Computed values

crystal  space group  theory  result
La4PdRu  C2/c  r²SCAN  magnitude of CQ(Pd) 75.6 MHz; highest NQR transition frequency for Pd 20.4 MHz
Sc4RhAl  F-43m  r²SCAN  shear modulus G 34.5 GPa; tensile modulus 90.8 GPa; transverse contraction ratio 0.32; density 4.12 g/cm3; hydrostatic bulk modulus 82.2 GPa; universal anisotropy index A^U 0.12
CLa6S2Se3  C2/m  r2SCAN+rVV10  elastic constant C46 25.6 GPa
LaMg11Rh  C2/m  r²SCAN  imaginary dielectric function ε2 (interband only) at 3 eV 11; imaginary dielectric function ε2 (interband only) at 5 eV 2.4